A surface Ta atom (bonded to 14 Ta; 2.2 Å below the surface's top heavy atom; one of 16 alike) of bare Ta(110) surface was studied in r2SCAN ΔSCF on r2SCAN+rVV10 geometries, where its core-level Ta 4f7/2 binding energy (from the Fermi level, calibrated to one measured line) equals 21.58 eV, its core-level Ta 4f7/2 binding-energy shift (relative to the substrate's own line) equals 0.01 eV, its initial-state part of the Ta 4f7/2 shift (relative to the substrate's own line) equals -0.03 eV and its final-state (screening) part of the Ta 4f7/2 shift (relative to the substrate's own line) equals 0.04 eV.
A Ta atom (bonded to 5 N) of intact adsorbed Ta(NMe2)5 on bare CoSi2(111), ending in a Si-Co-Si trilayer (coverage 0.91 per nm²) was studied in PBEsol ΔSCF on r2SCAN+rVV10 geometries (remark: its lab check passed, but had no case like this; its calibration, in a metal, may not carry over; at best metastable, as a reacted form is lower; less sure for a transition metal in a compound), where its core-level Ta 4f7/2 binding energy (from the Fermi level, calibrated to one measured line) equals 24.45 eV.
A surface Ta atom (bonded to 5 N, and to Br of the adsorbate; 0.5 Å below the adsorbate-free surface's top heavy atom) beside reacted HBr (split into Br (on Ta) and H (on Ta)) on distorted form of the adsorbate-free c-TaN(100) surface (coverage 0.65 per nm²) was studied in r2SCAN ΔSCF on r2SCAN+rVV10 geometries (remark: its lab check passed, but had no case like this; the thin slab distorts; the surface is metastable, as it has a lower form; the slab is probably too thin, so it may be 0.4 eV off; its calibration, in a metal, may not carry over; other products may be lower), where its core-level Ta 4f7/2 binding energy (from the Fermi level, calibrated to one measured line) equals 23.99 eV.
A Ta atom (bonded to 5 Cl, and to O of the surface) of intact adsorbed TaCl5 on α-quartz SiO2(0001) with 9.7 geminal silanols per nm² (coverage 0.70 per nm²) was studied in r2SCAN ΔSCF on r2SCAN+rVV10 geometries (remark: its lab check passed, but had no case like this; its calibration, in a metal, may not carry over; less sure for a transition metal in a compound), where its core-level Ta 4f7/2 binding energy (from the vacuum level of the adsorbate-free surface, calibrated to one measured line) equals 33.04 eV.